DFT results

## symmetric Σ9 (221)[1-10] tilt boundary with P-for-Al substitution in RuAl (CsCl prototype), 3.75 solute atoms per nm²
r²SCAN results
minimum P-Ru distance: 2.21 Å
minimum P-Al distance: 2.74 Å
Q_Bader of solute P: -0.44 e
segregation-induced normal expansion of the grain boundary, relative to the undecorated boundary: -0.05 Å